First-principles data

## AuSn5P4 (gold tin phosphide) [No. 139]
r²SCAN results
bulk modulus: 79 GPa

## Hf2FeSi2 [C2/m], As substituting for Si (next to 1 Fe, 7 Hf and 1 Si), 1 in 12
PET-MAD-S 1.6 (machine-learned potential) results
substitution energy: -0.09 eV

## Co3CuAl4 intermetallic [No. 123], (110) facet, thickness t = 6.0 Å
HSE results
work function: 4.64 eV

## ordered InCl0.25I0.75 [No. 65]
r²SCAN results
lattice constant a: 9.582 Å
lattice constant b: 13.68 Å
lattice constant c: 4.872 Å

## CaMgMo2O8 (calcium magnesium molybdenum oxide) [No. 89]
WC results
electron effective mass: 1.86 m_e

## TaPd2Cu intermetallic [No. 139], (100) facet, thickness t = 5.8 Å
rev-vdW-DF2 results
work function: 4.89 eV

## Zr2Co2Al intermetallic [No. 127], (100) facet, thickness t = 13.7 Å
PET-OMat-S (machine-learned potential) results
surface energy: 1.78 J/m2

## SrCuGe (strontium copper germanide) [No. 187]
GGA-PBEsol results
density of states within about 0.2 eV of the Fermi level: 0.608 states/eV per atom
mean Fermi velocity: 4.754 10⁵ m/s

## Pb2TiNbO6 (lead titanium niobium oxide) [No. 225], Bi(Pb), on 1 of 8 sublattice sites
SCAN+rVV10 results
density of states within about 0.4 eV of the Fermi level: 0.355 states/eV per atom

## triclinic cupric tungstate, Se(W), on 1 of 4 sublattice sites
GGA-PBEsol results
remark: not the ground state; doubtful: the moment doesn't fit the electron count, so bands are partly filled on this k-mesh
density of states within about 0.4 eV of the Fermi level: 0.275 states/eV per atom
spin polarisation near the Fermi level: -33.72 %
net spin moment of the cell: 3.821 μB
largest spin moment on one atom: 0.600 μB

## SrCuBi intermetallic [No. 187], Sb(Bi), on 1 of 8 sublattice sites
optB88-vdW results
density of states within about 0.4 eV of the Fermi level: 0.245 states/eV per atom

## CoTeS2 [No. 166], Co(S)⁰, supercell size: 28 atoms
r²SCAN results
mean outward shift of the defect site's first shell of neighbours: 0.064 Å
largest shift of a host atom: 0.593 Å

## IrB2 [Pmmn]
r²SCAN results
volume: 9.6 Å³/atom

## (100) lead diselenide surface [No. 140], thickness t = 12.8 Å
WC results
work function: 4.77 eV

## NbRu2Al intermetallic [No. 225], Ga(Al), on 1 of 8 sublattice sites
r²SCAN results
lattice constant a: 6.154 Å
mean distance from the doped site to its 8 nearest neighbours: 2.676 Å
change in volume per atom: 0.014 %

## (100) AgIn2AsSe2 surface [No. 119], thickness t = 6.4 Å
r²SCAN results
surface energy: 0.51 J/m2

## Fe9Al7In5 intermetallic [No. 1]
HSE results
density of states within about 0.4 eV of the Fermi level: 0.241 states/eV per atom
spin polarisation near the Fermi level: -19.86 %
largest spin moment on one atom: 2.817 μB

## rutile SnO2 [P42/mnm]
HSE06@PBE results
calculated band gap: 2.72 eV
experimental value: band gap = 3.62 eV (300 K)

## monoclinic indium orthovanadate [No. 12], Ge(In) (site 2 of 2), on 1 of 4 sublattice sites
DD-r2SCANH results
calculated gap between filled and empty levels: 2.420 eV
net spin moment of the cell: 1 μB
largest spin moment on one atom: 0.210 μB

## AuAg intermetallic [No. 51], (001) facet, thickness t = 5.0 Å
GGA-PBEsol results
remark: doubtful
work function: 5.06 eV

## CaY2O4 (calcium yttrium oxide) [No. 63], vanadium on the yttrium site, on 1 of 8 sublattice sites
GGA-PBEsol results
net spin moment of the cell: 2 μB
largest spin moment on one atom: 1.492 μB

## SrAsO3 [C2/m]
mTASK results
remark: doubtful
electron effective mass: 0.25 m_e

## Cs2PbCl2At2 [No. 139], H(i)⁰, supercell size: 35 atoms
HSE06+SOC results
remark: doubtful: the k-points may have missed a band edge, or a crossing of bands
calculated widest gap near the Fermi level: 2.443 eV
calculated gap between filled and empty levels: 2.443 eV

## In5GaP6 (indium gallium phosphide) [No. 5], V(P)⁰ (site 1 of 3), 36-atom cell, μi = μi(pure element)
HSE results
remark: doubtful: it includes the strain energy of another functional's geometry
formation energy: 3.04 eV